Computed values

1. orthorhombic TiPt₂ (space group Immm), (013) surface plane: r2SCAN meta-GGA work function Φ 4.82 eV
2. Ti₂SiC MAX phase, (101̄0) surface plane: r2SCAN meta-GGA work function Φ 4.10 eV
3. Ti2NbC3 (space group Pnma), (010) surface: r2SCAN meta-GGA work function Φ 3.91 eV
4. tetragonal Ta₄MoFe (space group P4/mmm), (110) surface plane: r2SCAN meta-GGA work function Φ 4.61 eV
5. tetragonal TiCr₂Ni₉ (space group P4/mmm), (113) surface plane: DFT (PBEsol) work function Φ 5.04 eV
6. rhombohedral ordered Zr₀.₇₅Ti₀.₂₅N (space group R3̄m), (011̄8) surface plane: r2SCAN meta-GGA work function Φ 2.25 eV
7. rhombohedral Y₄Mg₃Tl (space group R3̄m), (011̄8) surface plane: r2SCAN meta-GGA work function Φ 3.74 eV
8. hexagonal La₂PtSi₃ (space group P6/mmm), (202̄1) surface plane: r2SCAN meta-GGA work function Φ 3.45 eV
9. hexagonal Ti₂AlB₆ (space group P6/mmm), (0001) surface plane: r2SCAN meta-GGA work function Φ 4.73 eV
10. cubic MnOs (space group Pm3̄m), (110) surface plane: r2SCAN meta-GGA work function Φ 4.71 eV
11. tetragonal Y₄SbTe₃ (space group I4/mmm), (100) surface plane: r2SCAN+rVV10 work function Φ 3.26 eV
12. Ti3MoGa2 (space group P-3m1), (11-20) surface: r2SCAN meta-GGA work function Φ 4.53 eV